DFT results

Within GGA-PBEsol, a (110)-oriented surface of Zn$_4$TaZr$_5$ (space group P4/mmm, tetragonal) (9.4 Å film) is found to have a γ$_{surf}$ of 1.87 J/m^2.

A (11-20)-oriented surface of hcp Sn (space group P6$_3$/mmc, hexagonal) (8.4 Å film) was studied in rVV10 (remark: doubtful: it includes the strain energy of another functional's geometry), where its γ$_{surf}$ equals 0.54 J/m^2. Experimentally, Sn (I41/amd) has a mean surface energy of 0.685 J/m² (solid-vapour, at the melting point).